Calculated properties

At the PBE0-D3(BJ) level, gaseous LiCl shows a central-atom-to-ligand Li-Cl distance of 2.022 Å, a q(Li) of the central atom, IAO of 0.88 e and a Bader charge of the central Li atom of 0.92 e.